MoSBr [F-43m]
functional: r2SCAN shifted to the HSE06 gap
589 nm absorption coefficient due to k-conserving transitions: 0.93 per μm
η_max of an ideal 0.5 μm thick solar cell (direct transitions only): 18.3 %